C<sub>7</sub>H<sub>9</sub>N (space group Fdd2), pressure: 0.5 GPa; rVV10; calculated lowest direct bandgap: 3.906 eV